DFT results

formula & symmetry & system & method & Drude plasma frequency [eV] \\
\hline
K$_{2}$AuC$_{6}$ & #164 & - & r2SCAN+rVV10, from the optical spectrum & 3.49 \\
Ca$_{2}$ThS$_{3}$ & #12 & - & r2SCAN, from the optical spectrum & 3.43 \\
C15 HfZn$_{2}$ & #227 & - & r2SCAN, from the optical spectrum & 4.32 \\
Cu5Al4Si & C2/m & - & r2SCAN, from the optical spectrum & 5.55 \\
CaCd$_{3}$ & #221 & wavelength: 532, thickness: 10 & PBEsol, from the optical spectrum & 7.47 \\
PdTeBr & #131 & - & r2SCAN+rVV10, from the optical spectrum & 4.28 \\
ordered Hg$_{0.5}$Cd$_{0.5}$ & #191 & wavelength: 633, thickness: 10 & r2SCAN, from the optical spectrum & 6.72 \\
half-Heusler MgPtSb & F-43m & - & r2SCAN, from the optical spectrum & 6.26 \\